Simulation summary

Calculations on orthorhombic HfAgScTe4 [Imma] with hybrid DFT (HSE06) yield a theoretical Eg of 0.29 eV.

Calculations on trigonal Pt2SnSSe5 [P3m1] (ε_biax = +1% in the (0001) plane) with r2SCAN+rVV10 yield a density of states within about 0.2 eV of the Fermi energy of 0.103 states/eV per atom.

With hybrid DFT (HSE06), we obtain for triclinic Cd2Cu2Ba2Te5 [P1] a theoretical Eg of 1.71 eV.

Calculations on tetragonal Ni4EuSb2 [I4/mcm] with DFT (PBEsol) yield a ρ of 9.289 g/cm³, an average nearest-neighbor distance of 2.580 Å, a length of lattice vector a of 7.690 Å, a unit-cell edge length c of 7.622 Å and a minimum nearest-neighbour distance for Ni of 2.493 Å.

Calculations on tetragonal BaTiO3 [P4mm] with WC yield a theoretical smallest direct gap of 2.239 eV. Measurements on it find a smallest direct gap of 3.05 eV (298 K, optical absorption).

Calculations on cubic BiGaNb6 [Pm-3] with DFT (PBEsol) (remark: doubtful: the average over energy may be far from the value at the Fermi level itself, and can even change the other way) yield a density of states within about 0.2 eV of the Fermi energy of 1.375 states/eV per atom.

Calculations on tetragonal CrLaO4 [I4_1/a] (ferromagnetic (001) planes stacked antiferromagnetically) with PBEsol+SOC yield a density of states within about 0.4 eV of the Fermi energy of 0.414 states/eV per atom, a largest on-site spin moment of 0.865 μ_B and a maximum absolute local orbital moment of 0.008 μ_B.

Calculations on triclinic C8H14O4 [P1] (ε_biax = +1% in the (010) plane) with rVV10 (remark: doubtful) yield a directional harmonic mean hole mass ⟨1/mh*⟩⁻¹ of 4.612 m₀.

With DFT (r2SCAN), we obtain for Ni3Co3Ga2 [Pmmm] a density of states within about 0.2 eV of the Fermi energy of 0.644 states/eV per atom, a DOS spin polarization near EF of -68.53 % and a largest on-site spin moment of 1.822 μ_B.

With SCAN, we obtain for Li4CuBr5 [R3m] (+2% uniaxial strain along [11-20]) a directional harmonic mean hole mass ⟨1/mh*⟩⁻¹ of 1.502 m₀.

With DFT (PBEsol), we obtain for cubic Ni7Nb [Fm-3m] a ρ of 9.365 g/cm³, an average nearest-neighbor distance of 2.509 Å, a length of lattice vector a of 7.096 Å and a Ni-site bond length averaged over the 12 nearest neighbours of 2.509 Å.

With MACE-MPA-0 (machine-learned potential), we obtain for tetragonal TaO2 [I4_1/a] (+3% shear deformation between [110] and [001]) (remark: without LO-TO splitting) a maximum zone-center phonon frequency (no LO-TO splitting) of 669 1/cm.

Calculations on LaInS2 [R-3m] (at 0.5 GPa) with TM yield a theoretical Eg of 1.31 eV.

Calculations on monoclinic Fe7Si2O12 [C2/c] with DFT (r2SCAN) (remark: doubtful: two programs disagree under PBEsol) yield a DOS spin polarization near EF of -100 %.

Calculations on monoclinic Al2In2P3Sb [Cm] with hybrid DFT (HSE06) yield a ρ of 4.166 g/cm³, an average nearest-neighbor distance of 2.462 Å, a length of lattice vector a of 13.64 Å, a b-axis lattice constant of 4.114 Å, a unit-cell edge length c of 7.193 Å and a ∠(a, c) of the conventional cell of 100.2 deg.

Calculations on trigonal Ba3OS2 [P-3m1] (P-3m1 ordering, 17% unlike pairs) with hybrid DFT (HSE06) yield a theoretical Eg of 3.03 eV.

Calculations on ReNb2WSe8 [P-6m2] with rev-vdW-DF2 yield a ΔHf of -0.60 eV atom⁻¹.

With SevenNet-l3i5 (machine-learned potential), we obtain for Ca5MgIr2O12 [P1] a ΔHf of -2.08 eV atom⁻¹.

With DFT (r2SCAN), we obtain for cubic GaIn3N4 [Pm-3m] a density of states within about 0.2 eV of the Fermi energy of 0.203 states/eV per atom, a G_Hill of 112.7 GPa, a Young's modulus (Voigt–Reuss–Hill average) of 282.7 GPa, an elastic modulus C11 of 297.9 GPa, an elastic modulus C12 of 138.9 GPa and an elastic modulus C44 of 142.4 GPa.

Calculations on trigonal K2Fr4ICl5 [P-3m1] with DFT (PBEsol) yield a directional harmonic mean hole mass ⟨1/mh*⟩⁻¹ of 1.685 m₀.

Calculations on orthorhombic RhIrMnV [Pmmm] with r2SCAN+SOC (remark: doubtful) yield a density of states within about 0.2 eV of the Fermi energy of 0.856 states/eV per atom, a largest on-site spin moment of 3.084 μ_B and a maximum absolute local orbital moment of 0.028 μ_B.

Calculations on tetragonal YLaO2Te [I4mm] (ε_biax = -1.6% in the (001) plane) with r2SCAN+rVV10 yield a theoretical Eg of 2.02 eV.

With DFT (PBEsol), we obtain for tetragonal GeSi5C6 [P-4m2] a Debye temperature ΘD from the average sound velocity of 1038 K.

Calculations on YGeTaO6 [P312] (-3% biaxial strain in the (0001) plane) with HSE06+BSE yield an Eb (lowest direct exciton) of 0.704 eV, an optical gap (lowest bright exciton) of 4.926 eV, an onset energy of strong light absorption (abs. coeff. 10/μm) of 4.824 eV, a reflectance (589 nm) of 13.10 % and a real part of the complex refractive index at 589 nm of 2.135.

With hybrid DFT (HSE06), we obtain for hexagonal perovskite NiBaO3 (ε_biax = +1% in the (11-20) plane) a lattice strain perpendicular to the (11-20) planes of -0.568 %.

With DFT (r2SCAN), we obtain for monoclinic SnMgCu2STe3 [Cm] a Mg-site bond length averaged over the 4 nearest neighbours of 2.716 Å.

With MACE-MPA-0 (machine-learned potential), we obtain for orthorhombic ZnCo3 [Imm2] a ΔHf of 0.04 eV atom⁻¹.

Calculations on tetragonal Sn5RuU [P4/mmm] with GAM (remark: doubtful) yield a ΔHf of -0.22 eV atom⁻¹.

Calculations on triclinic LuY3S4Te2 [P-1] (P-1 ordering, 43% unlike pairs) with optB88-vdW yield a theoretical Eg of 1.76 eV.

With hybrid DFT (HSE06), we obtain for BaLa2Ir [R-3m] (+0.5% biaxial strain in the (0001) plane) (remark: doubtful) an avg. Fermi velocity vF of 3.529 10⁵ m/s.

Calculations on hexagonal ZnIn2S4 [P-3m1] with MGGAC (remark: doubtful) yield a directional harmonic mean hole mass ⟨1/mh*⟩⁻¹ of 0.613 m₀.

With PET-OMat-S+D3(BJ) (machine-learned potential), we obtain for triclinic Zn4As3P5 [P1] a bulk modulus K of 67 GPa.